1. perrhenic anhydride (Re2O7) (P212121): PBE0 (remark: it relaxed far from the starting structure) heat of formation -1.46 eV atom⁻¹ [experiment: formation enthalpy = -1240.1 kJ/mol (298 K)]
2. rutile-type iron difluoride: vdW-DF2 heat of formation -2.29 eV atom⁻¹ [experiment: formation enthalpy = -711.3 kJ/mol (298 K)]
3. Cs2CuNbSe4 (Fddd): r2SCANh heat of formation -1.21 eV atom⁻¹
4. PbHfO3 (Pbam): r2SCAN, corrected for spin-orbit coupling heat of formation -2.69 eV atom⁻¹